Within r2SCAN+rVV10, a rearranged bare (010)-oriented beta-Ga2O3 surface that has adsorbed 2.9 × 10¹⁴ HCl molecules/cm² (1.37 nm² cell) (remark: from a provisional projection) is found to have a mean ICOHP for Cl-Ga pairs where the added Cl binds to 1 Ga of -7.15 eV and an ICOBI bond index of the Cl–Ga bonds, averaged over added Cl with Ga coordination number 1 of 0.91.